Simulation summary

With PBEsol on HSE06 geometries, we obtain for a substitutional Be impurity at the B site next to a substitutional Be impurity at the B site in cubic boron nitride (BN) in F-43m (charge -1, spin 1/2, about C2v symmetry, nucleus: B with 4 N at 1.55 to 1.58 Å, 3.96 Å from the atom with the most spin, mean of 2 alike) a ¹¹B isotropic HFCC of -0.91 MHz, a ¹¹B anisotropic hyperfine constant b (A∥ = a + 2b) of 1.30 MHz, an e²qQ/h for ¹¹B of -0.31 MHz and a N↑ − N↓ in the atom's Voronoi cell of 0.006 electrons.